First-principles data

Calculations on tetragonal Ga$_{3}$RuBa (space group I4mm) with optB88-vdW yield a density of states within about 0.2 eV of the Fermi level of 0.621 states/eV per atom.

With r²SCAN, we obtain for rhombohedral Rh$_{3}$IrYCa (space group R3m) (shear strain of +3.6% between the [0001] and [1-100] directions) a density of states within about 0.2 eV of the Fermi level of 0.779 states/eV per atom, an energy relative to the unstrained cell of 4.012 meV/atom and a shear stress of 1.961 GPa.